DFT results

r²SCAN gives β-HgS (F-43m) a formation energy of -0.26 eV/atom. In experiments on HgS (F-43m), the formation enthalpy is -53.6 kJ/mol (black, cubic).
PET-OMAD-S+D3(BJ) (machine-learned potential) gives trigonal Hf1 S2 Se2 Zr1 (P-3m1) (+2% (0001) biaxial strain) an energy relative to the unstrained cell of 7.016 meV/atom and a mean in-plane stress, positive in tension of 2.577 GPa.
LDA gives orthorhombic Ca1 Si6 (Cmcm) a formation energy of -0.12 eV/atom.
HSE06 predicts that trigonal Ga1 In5 N6 (P3m1) (+1% strain applied along the [0001] axis) has a calculated smallest direct gap of 0.678 eV.
GGA-PBEsol gives orthorhombic Hf1 S4 Sn1 (Cmmm) a density of 5.226 g/cm³, a mean distance to the nearest neighbour of 2.500 Å, a lattice constant a of 8.454 Å, a lattice constant b of 8.589 Å, a lattice constant c of 3.723 Å and a mean distance from the S site to its 3 nearest neighbours of 2.531 Å.
GGA-PBEsol gives Mg5SSe2Te2 (Imm2) an electron effective mass of 0.21 m_e.
rSCAN gives high quartz (silicon(IV) oxide) (remark: doubtful: it includes the strain energy of another functional's geometry) an energy relative to the Ama2 structure of 5.93 meV/atom.
PET-OMAD-S (machine-learned potential) gives cubic In1 Pd3 (Pm-3m) an elastic Debye temperature of 258.6 K.
r²SCAN gives BaSrPb2O6 (P4/mmm) a density of 7.855 g/cm³, a mean distance to the nearest neighbour of 2.302 Å, a lattice constant a of 4.268 Å, a lattice constant c of 8.534 Å and a mean distance from the Pb site to its 6 nearest neighbours of 2.134 Å.
revPBE predicts that monoclinic Nb1 Ta5 (P2/m) (+2.4% strain applied along the [001] axis) has a density of states at the Fermi level of 1.245 states/eV per atom.
GGA-PBE predicts that tetragonal Ca1 O4 Sr1 V1 (I4mm) (under +4.5% shear between [001] and [110]) has a mean distance to the nearest neighbour of 2.063 Å, a shortest distance from O to its first shell of neighbours of 1.887 Å and a longest distance from O to its first shell of neighbours of 2.077 Å.
r²SCAN predicts that antiperovskite Y3InC has a lowest optical phonon at the zone centre (negative if imaginary) of 99.97 cm⁻¹.
PET-OMat-S (machine-learned potential) gives a 2D sheet of S2 Ta1 Te2 W1 a lowest optical phonon at the zone centre (negative if imaginary) of 76.56 cm⁻¹.
EAM (force field) predicts that trigonal Co1 Ni1 Pt2 (P3m1) (+3% (0001) biaxial strain) has a volume of 13.3 Å³/atom.
PBE+D3(BJ) gives hexagonal Nb1 Re1 S4 (P-6m2) a density of 6.343 g/cm³, a mean distance to the nearest neighbour of 2.424 Å, a lattice constant a of 3.260 Å, a lattice constant c of 11.59 Å and a mean distance from the Nb site to its 6 nearest neighbours of 2.455 Å.
LDA (VWN) predicts that orthorhombic Co1 W2 (Fmmm) (fixed Fe2Co cell) has a density of states within about 0.2 eV of the Fermi level of 0.714 states/eV per atom and a mean Fermi velocity of 4.941 10⁵ m/s.